Calculated properties

1. Li3Pd2H3 (#194): r2SCAN net magnetic moment μ 0.00 Bohr magnetons per atom
2. tetragonal rhenium disilicide(110): r2SCAN workfunction 4.67 eV [expt.: ReSi2 (phase not stated): work function = 4.02 eV]
3. ordered BaMg0.5Zn0.5AsF (#115): HSE06 computed band-gap energy 1.96 eV
4. Cd3In3As2PSe3 (#8): HSE06 computed band-gap energy 0.93 eV
5. UB6O12 (#148): r2SCAN (remark: with most of the surface rearranged) relative area of the most exposed facet family in the Wulff construction 81 %, Wulff shape flatness 9.8, degree of elongation of the equilibrium particle shape 1
6. BaLaO (#129): r2SCAN computed band-gap energy 0.00 eV
7. TaMoGeB2 (Pmmn): r2SCAN net magnetic moment μ 0.00 Bohr magnetons per atom
8. Zn20W6ON24Te (P3): r2SCAN net magnetic moment μ 0.00 Bohr magnetons per atom
9. yttrium pyrogermanate (Y2Ge2O7) (#12): HSE06 computed band-gap energy 5.94 eV
10. Co3Ga4 (#38), spin polarization neglected: r2SCAN formation enthalpy -0.13 eV/atom
11. MnGe16MoSi6O48 (#1): r2SCAN (remark: the magnetic order is undecided) net magnetic moment μ 0.07 Bohr magnetons per atom
12. (NH4)2Mo7S14·2NH3 (Pm): r2SCAN+rVV10 density ρ 3.57 g/cm3, decomposition energy (negative if stable) 24 meV atom⁻¹, cohesive energy (E_coh) 4.17 eV/atom
13. Cs4PdTe2Cl2 (#65): r2SCAN+rVV10 bulk modulus 22 GPa
14. samarium pyrogermanate pyrochlore, O monovacancy (V_O): the study of a defect (r2SCAN, against HSE06's band edges) defect formation energy E_f (EF at midgap, most favorable chemical potentials) 0.36 eV
15. KSc4O2N3 (R-3m): r2SCAN+rVV10 formation enthalpy -2.59 eV/atom
16. PbCd4Al12S21 (#42): r2SCAN+rVV10 formation enthalpy -1.10 eV/atom